Computed values

compound	symmetry	case	method	remark	¹⁸³W Fermi contact coupling a_iso [MHz]
GaAs	-	W in an interstitial position, charge +3, spin 3/2, about Td symmetry, nucleus: W with 4 Ga at 2.69 to 2.70 Å and 6 As at 2.80 to 2.81 Å, part of the defect and with the most spin	DD-PBE0 on HSE06 geometries	transition-metal guests' couplings missed their lab check; much of the isotropic part may be the PAW potential's error; the PAW potential made test molecules' isotropic parts too large; the orbital term is left out, and may be large; the isotropic part lacks core polarization	-66.0
3C-SiC	F-43m, cubic	W dopant on a Si site, 3C polytype, charge +1, spin 1/2, about D2d symmetry, nucleus: W with 4 C at 1.99 Å, part of the defect and with the most spin	HSE06	transition-metal guests' couplings missed their lab check; much of the isotropic part may be the PAW potential's error; the PAW potential made test molecules' isotropic parts too large; the orbital term is left out, and may be large; the isotropic part lacks core polarization; in a test radical the isotropic part was over 25% off the all-electron value	-90.8